First-principles data

Formula & System & Functional & Remark & Result \\
\hline
dehydrated a-SiO2 (1.4 free OH nm⁻², strained and exposed Si) & reaction O-[C3H9Si]* + HfCl4 → O-HfCl3* + [C3H9Si]Cl at a full inhibitor layer of (dimethylamino)trimethylsilane (bound by SiMe3(NMe2) → SiC3H9* + C2H6N*; 0.7 per nm²), simulation cell cross-section 1.45 nm² & HSE06-D3(BJ)//r²SCAN+rVV10 & not checked against measurements; one patch of a glass that a learned potential made; the slab has a lower form & transition-state energy (relative to the separated reactants) 1.17 eV; activation barrier (from the adsorbed state) 2.24 eV; reaction energy (from the separated reactants to the adsorbed products) 0.29 eV; reaction energy (from the separated reactants to the separated products) -0.03 eV \\
amorphous Si3N4 with 4.3 NH2 and 4.3 NH per nm² & reaction N-H* + Ru(tmm)(CO)3 → N-Ru(CO)3(tmm·H)* (Ru(tmm)(CO)3 = tricarbonyl(trimethylenemethane)ruthenium) at a full inhibitor layer of pinacolborane (bound by HBpin + H* → BC6H12O2* + H2; 1.7 per nm²), less one molecule per cell,, 1.16 nm² cell & HSE06-D3(BJ)//r²SCAN+rVV10 & not checked against measurements; its edge-sharing tetrahedra may be unusually reactive; one patch of a glass that a learned potential made; the slab has a lower form & transition-state energy (relative to the separated reactants) 0.38 eV; activation barrier (from the adsorbed state) 1.26 eV; shift of the transition-state energy by the inhibitor (inhibited less uninhibited surface, each at its best site) 0.03 eV; reaction energy (from the separated reactants to the adsorbed products) -0.14 eV \\
bare W(110) slab & reaction HfCl4 → HfCl3* + Cl* at a full inhibitor layer of phenylphosphonic acid (bound by PhPO3H2 → PC6H6O3* + ½ H2; 2.0 per nm²), simulation cell cross-section 1.48 nm² & rev-vdW-DF2//r²SCAN+rVV10 & not checked against measurements & transition-state energy (relative to the separated reactants) -0.47 eV; activation barrier (from the adsorbed state) 0.67 eV; shift of the transition-state energy by the inhibitor (inhibited less uninhibited surface, each at its best site) 2.15 eV; reaction energy (from the separated reactants to the adsorbed products) -0.91 eV \\
bare TiN(100) surface & reaction ZrCp(NMe2)3 → Zr(C5H5)(NMe2)2* + NMe2* (ZrCp(NMe2)3 = (cyclopentadienyl)tris(dimethylamido)zirconium) at a full inhibitor layer of aniline (bound by aniline → C6H6N* + ½ H2; 4.5 per nm²), simulation cell cross-section 1.78 nm² & rev-vdW-DF2//r²SCAN+rVV10 & not checked against measurements; from a constrained structure, not a true saddle; the inhibitors move aside, over an unknown barrier & transition-state energy (relative to the separated reactants) 4.55 eV; shift of the transition-state energy by the inhibitor (inhibited less uninhibited surface, each at its best site) 5.69 eV \\